Simulation summary

r2SCAN+rVV10 on rescaled r2SCAN geometries gives N diffusing interstitially in Ni1 Si2 [Fm-3m] (remark: not checked against measurements) a migration barrier for 3D diffusion without ZPE correction of 0.38 eV and a ZPE-corrected 3D migration barrier (ZPE from r2SCAN) of 0.35 eV.

rev-vdW-DF2 on r2SCAN+rVV10 geometries gives the reaction Si-O + CH3OH → Si-OCH3 + H-O of one molecule with one Si-O bond in porous organosilica glass (SiCOH) with Me/Si = 2/3 (simulation cell: Si27C18O45H54) (at one 1.63 Å bond selected for a low product energy, attacked Si coordinated by 3 O and 1 C, leaving O by 2 Si, Si–O–Si angle 138°) (remark: barely checked against measurements; the glass is a bond-switching model; probably about 0.2 eV too low, to judge by coupled cluster on molecules; the highest of 2 saddles; a higher saddle may lie on the way) an ETS (vs. free gas + empty glass) of 1.08 eV and an Ea (from the molecule's lowest state next to the bond) of 1.46 eV.

r2SCAN ΔSCF on r2SCAN+rVV10 geometries gives a C atom (in C12H29N3Ta; bonded to N and 3 C) of the adsorbed product of the step O-H* + Ta(NtBu)(NEt2)3 → O-Ta(NtBu)(NEt2)2* + HNEt2 on hydroxylated monoclinic HfO2(-111), with 2.3 terminal OH and 2.3 bridging OH per nm² (coverage 0.76 per nm²) (remark: its lab check passed, but had no case like this; the product may have lower forms) an EB(C 1s) (adsorbate-free surface E_vac = 0, calibrated to one experimental line) of 290.66 eV.

transition-state theory with Eckart tunneling on r2SCAN-D4//ωB97X-D3(BJ) predicts that the ligand redistribution CrO2Cl2(g) + SiH(CH3)3(g) → CrH(O)2Cl(g) + SiCl(CH3)3(g) (remark: not checked against measurements) has a common logarithm of the high-pressure limiting rate coefficient in cm³ molecule⁻¹ s⁻¹ at 100 °C of -25.3, a common logarithm of the high-pressure limiting rate coefficient in cm³ molecule⁻¹ s⁻¹ at 200 °C of -23.2, a common logarithm of the high-pressure limiting rate coefficient in cm³ molecule⁻¹ s⁻¹ at 300 °C of -21.7 and a common logarithm of the high-pressure limiting rate coefficient in cm³ molecule⁻¹ s⁻¹ at 400 °C of -20.7.

B3LYP-D4/C-PCM gives the first transition state for Ti-O bond cleavage by F⁻ in the TiO2 cluster model Ti(OH)F2-OTi(OH)3 in water (3 further explicit waters, etchant at 1 mol/L, a path on which the metal first binds the new group; at this point: Ti-F forms and H transfer) a titanium–oxygen separation along the bond to the leaving group of 1.951 Å, an abs(ν_imag) of 51 cm-1, a length of the forming Ti–F bond of 3.246 Å and an angle between the incoming and leaving groups at the reaction center of 72 deg.

DFT (r2SCAN) predicts that a Ga atom (bonded to 4 O; 2.46 Å from the defect) at interstitial H (charge -1; as a hydroxyl; nearest metals Ga at 2.5 Å, Zn at 2.6 Å, Zn at 2.7 Å, Zn at 2.8 Å and Ga at 2.8 Å) in gallium zinc oxide (amorphous, 1 Ga per 2 Zn) (remark: such values missed their lab check; a learned potential made the glass; metals trap two of the electrons, and in HSE06 such forms are almost never as stable as charge +1) has a NQCC C_Q for Ga-71 of 19.2 MHz and a quadrupolar asymmetry of 0.70.

DD-RSH-CAM predicts that a Gd atom occupying a Sr lattice site (Gd_Sr) in cubic SrTiO3 [Pm-3m] (remark: this method missed its lab check; 4f levels left out) has a (+/0) defect level above the top of the valence band of 3.94 eV and a donor ionization energy (+/0) of 0.33 eV.

hybrid DFT (HSE06) gives a Ti atom occupying a Zr lattice site paired with an O vacancy defect (Ti_Zr–Vac_O) in monoclinic ZrO2 (charge +1, spin 1/2, on the O site with 3 Zr at a mean 2.09 Å, about C1 symmetry, nucleus: Zr with 6 O at 2.00 to 2.25 Å, 3.59 Å from the atom with the most spin) (remark: hardly checked against measurements for such a metal; the isotropic part is numerically unsure by about 3 MHz; the isotropic part lacks core polarization) a zirconium-91 principal hyperfine coupling (smallest in magnitude) of 3.45 MHz, an intermediate-magnitude principal value of the ⁹¹Zr hyperfine tensor of 5.76 MHz and a ⁹¹Zr principal hyperfine coupling constant of largest magnitude of 6.54 MHz.